Calculated properties

YCoW2O8 (P-1) by r2SCAN+U (remark: the magnetic order is undecided) → max. atomic moment 2.58 μ_B, magnetization 0.17 T, energy advantage of parallel spin alignment over the best alternative arrangement -21 meV per magnetic atom
Ca3AuSn3 (20-1) (C2/m) by r²SCAN → surface energy γ 0.53 J/m2
ScIrO4 (P2/c) by r²SCAN → max. atomic moment 0.70 μ_B, magnetization 0.00 T, absolute value of the spin polarization at E_F 0.00 %, energy advantage of parallel spin alignment over the best alternative arrangement -25 meV per magnetic atom
MgTe (F-43m) by derived from HSE06, and from the study of doping limits (r2SCAN, against HSE06's band edges) → doping-limit window width 3.13 eV